A neutral vacancy on the Cs sublattice (V_Cs) in trigonal CsK₂Br₃ (P-3m1) (supercell of 24 atoms) was studied in MVS, where its total magnetic moment per cell equals 1.003 μB and its max. atomic spin moment ms equals 0.084 μB. Al at the Ge position (Al_Ge) (3-fold site) in rhombohedral ZrGe₂N₄ (R3m) (on 1 of 8 sublattice sites) was studied in DFT (LDA) (remark: doubtful: the moment doesn't fit the electron count, so bands are partly filled on this k-mesh), where its calculated widest DOS gap near the Fermi level EF equals 1.528 eV and its calculated energy gap between occupied and unoccupied states equals 0.000 eV. Within DFT (r2SCAN), the orthorhombic IrGaGe₂ (110) surface (Cmcm) (film thickness 7.1 Å) is found to have a density of electronic states g(E) within roughly 0.2 eV on either side of the Fermi level of 0.365 states/eV per atom. The (100) surface of InAlPAs (Pmm2) (10.2 Å film) was studied in DFT (LDA), where its electron affinity equals 4.33 eV. Al at the Sn position (Al_Sn) in tetragonal stannic sulfide (I-42d) (on 1 of 10 sublattice sites) was studied in PBEsol+D3 (remark: doubtful: it includes the strain energy of another functional's geometry), where its substitutional energy equals -0.95 eV. Within optB88-vdW, the tetragonal HfTi₂Al₂ (100) surface (P4/mbm) (film thickness 7.4 Å) (remark: doubtful: it includes the strain energy of another functional's geometry) is found to have a surface energy σ of 2.06 J/m^2. Sb at the Ge position (Sb_Ge) in rhombohedral MgSc₂GeO₆ (R3) (doped with 25% antimony) was studied in DFT-PBEsol, where its total magnetic moment per cell equals 1 μB and its max. atomic spin moment ms equals 0.190 μB. Within hybrid DFT (HSE06), the rhombohedral CdSnAsSb (11-20) surface (R3m) (film thickness 8.9 Å) is found to have a calculated electronic band gap of 0.87 eV. Within r2SCAN+D3(BJ), the (110) surface of Y4HfRh5 (P4/mmm) (7.0 Å film) is found to have a surface energy σ of 1.73 J/m^2. the hexagonal TaCu₂ (11-20) surface (P6/mmm) (film thickness 4.2 Å) was studied in rev-vdW-DF2, where its calculated electronic band gap equals 0.00 eV. Within PBEsol+DMFT, a (100) film of Y₂Pd₂In (with a thickness of about 8 Å) is found to have a maximum PM-phase persistent d-shell moment of 0.011 μB, a largest instantaneous d-shell moment m_inst of 0.772 μB and a quasiparticle mass renormalization of 1.003. Within DFT (r2SCAN), a neutral vacancy on the Ir sublattice (V_Ir) (11-fold site) in rhombohedral Mg₂Ta₂Ir₃ (R-3m) (supercell of 28 atoms) is found to have an average displacement of first-nearest-neighbor atoms away from the defect site of -0.009 angstrom and a greatest distance moved by any host atom of 0.132 angstrom.